DFT results

[DFT (LDA)] hexagonal ordered WSe0.5Te1.5 in P-6m2, P3m1 order with 0% unlike pairs (remark: doubtful: it includes the strain energy of another functional's geometry): relative energy taking the P3m1 atomic ordering with 7% unlike-species pairs as zero = 2.396 meV atom⁻¹